Calculated properties

the gas-phase dissociative ionization e⁻ + InCl2(hmds) → InCl(hmds)⁺ + Cl + 2 e⁻, hmds: bis(trimethylsilyl)amido by PBE0-D3(BJ)//ωB97X-D3(BJ) (remark: not checked against measurements) -> thermochemical threshold energy at 0 K 10.41 eV
gas-phase dissociative electron attachment e⁻ + As(iPr)3 → As(iPr)2⁻ + iPr by PBE0-D3(BJ)//ωB97X-D3(BJ) (remark: not checked against measurements) -> thermochemical threshold energy at 0 K 1.47 eV
gas-phase ion-pair formation e⁻ + HfCl(NMe2)3 → HfCl(NMe2)2⁻ + NMe2⁺ (rearranged) + e⁻ by PBE0-D3(BJ)//ωB97X-D3(BJ) (remark: not checked against measurements) -> thermochemical threshold energy at 0 K 9.57 eV
gas-phase dissociative ionization e⁻ + MnCp(CO)2(NCMe) → MnCp(CO)(NCMe) + CO⁺ + 2 e⁻, NCMe: acetonitrile by ωB97M-V//ωB97X-D3(BJ) (remark: not checked against measurements; the double hybrid and the other functionals disagree; a ground state's spin is unsure) -> thermochemical threshold energy at 0 K 15.64 eV
gas-phase dissociative electron attachment e⁻ + Mg(EtCp)(OH) → Mg(EtCp) + OH⁻ by CCSD(T)//ωB97X-D3(BJ) (remark: not checked against measurements) -> thermochemical threshold energy at 0 K 2.94 eV
gas-phase dissociative ionization e⁻ + SiCl4(NHMe2) → SiCl3(NHMe2)⁺ + Cl + 2 e⁻ by CCSD(T)//ωB97X-D3(BJ) (remark: not checked against measurements) -> thermochemical threshold energy at 0 K 9.14 eV
gas-phase dissociative electron attachment e⁻ + As(SMe)3 → As(SMe)2⁻ + SMe by ωB97M-V//ωB97X-D3(BJ) (remark: not checked against measurements) -> thermochemical threshold energy at 0 K 0.67 eV
the gas-phase ion-pair formation e⁻ + nacnac → CH3NCCHC(CH3)NCH3⁺ + CH3⁻ + e⁻, parent molecule: the neutral radical of the N,N'-dimethyl-2,4-pentanediiminato ligand by CCSD(T)//ωB97X-D3(BJ) (remark: not checked against measurements) -> thermochemical threshold energy at 0 K 8.98 eV
gas-phase dissociative electron attachment e⁻ + Si(NH2)(NMe2)2 → Si(NH2)(NMe2) + NMe2⁻ by CCSD(T)//ωB97X-D3(BJ) (remark: not checked against measurements) -> thermochemical threshold energy at 0 K 1.34 eV
gas-phase ion-pair formation e⁻ + Y(vinyl)3 → Y(vinyl)2⁺ + C2H3⁻ + e⁻ by PBE0-D3(BJ)//ωB97X-D3(BJ) (remark: not checked against measurements) -> thermochemical threshold energy at 0 K 8.13 eV
fragmentation of the vapor-phase THF complex BF3(C4H8O) on electron capture into a BF3⁻ ion and a THF molecule, thf: tetrahydrofuran by CCSD(T)//ωB97X-D3(BJ) (remark: not checked against measurements) -> thermochemical threshold energy at 0 K 1.38 eV
gas-phase ion-pair formation e⁻ + NbF4(NHtBu) → NbF4⁻ + NHtBu⁺ (rearranged) + e⁻ by ωB97M-V//ωB97X-D3(BJ) (remark: not checked against measurements) -> thermochemical threshold energy at 0 K 6.52 eV
gas-phase dissociative ionization e⁻ + BMe2(acac) → BMe(acac) + CH3⁺ + 2 e⁻, acac: acetylacetonato by PBE0-D3(BJ)//ωB97X-D3(BJ) (remark: not checked against measurements) -> thermochemical threshold energy at 0 K 12.16 eV
gas-phase Cr(CO)5⁺ production via e⁻ + Cr(CO)5(PF3) → Cr(CO)5⁺ + PF3 + 2e⁻ by B2GP-PLYP-D3(BJ)//ωB97X-D3(BJ) (remark: not checked against measurements; the double hybrid and the other functionals disagree; a ground state's spin is unsure) -> thermochemical threshold energy at 0 K 10.93 eV
gas-phase dissociative electron attachment e⁻ + CoCp(CO)(NCMe) → CoCp(NCMe)⁻ + CO, NCMe: acetonitrile by r2SCAN-D4//ωB97X-D3(BJ) (remark: not checked against measurements; a ground state's spin is unsure) -> thermochemical threshold energy at 0 K 0.46 eV
gas-phase dissociative ionization e⁻ + SiMe2F(NHSiMe3) → SiMeF(NHSiMe3)⁺ + CH3 + 2 e⁻ by CCSD(T)//ωB97X-D3(BJ) (remark: not checked against measurements) -> thermochemical threshold energy at 0 K 10.08 eV
gas-phase dissociative ionization e⁻ + As(NEt2)2(OH) → As(NEt2)2 + OH⁺ + 2 e⁻ by r2SCAN-D4//ωB97X-D3(BJ) (remark: not checked against measurements) -> thermochemical threshold energy at 0 K 16.47 eV
gas-phase dissociative electron attachment e⁻ + InF3(NHMe2) → InF2(NHMe2) + F⁻ by CCSD(T)//ωB97X-D3(BJ) (remark: not checked against measurements) -> thermochemical threshold energy at 0 K 1.57 eV
gas-phase dissociative ionization e⁻ + TeMe(OSiMe3) → Te(OSiMe3) + CH3⁺ + 2 e⁻ by PBE0-D3(BJ)//ωB97X-D3(BJ) (remark: not checked against measurements) -> thermochemical threshold energy at 0 K 12.21 eV
gas-phase dissociative electron attachment e⁻ + La(OH)(OEt)2 → La(OH)(OEt)⁻ + OEt by CCSD(T)//ωB97X-D3(BJ) (remark: not checked against measurements; a structure keeps a stray imaginary mode) -> thermochemical threshold energy at 0 K 3.91 eV
the gas-phase dissociative ionization e⁻ + SeH(hmds) → SeH⁺ + hmds + 2 e⁻, hmds: bis(trimethylsilyl)amido by r2SCAN-D4//ωB97X-D3(BJ) (remark: not checked against measurements) -> thermochemical threshold energy at 0 K 12.16 eV
gas-phase dissociative ionization e⁻ + Ge(hmds)2 → Ge(hmds) + hmds⁺ (rearranged) + 2 e⁻, hmds: bis(trimethylsilyl)amido by ωB97M-V//ωB97X-D3(BJ) (remark: not checked against measurements) -> thermochemical threshold energy at 0 K 9.17 eV
gas-phase dissociative ionization e⁻ + SnMe3(NiPr2) → SnMe2(NiPr2)⁺ + CH3 + 2 e⁻ by B2GP-PLYP-D3(BJ)//ωB97X-D3(BJ) (remark: not checked against measurements) -> thermochemical threshold energy at 0 K 8.48 eV
the gas-phase dissociative ionization e⁻ + MgCpPh → MgCp⁺ + Ph + 2 e⁻ by ωB97M-V//ωB97X-D3(BJ) (remark: not checked against measurements) -> thermochemical threshold energy at 0 K 9.71 eV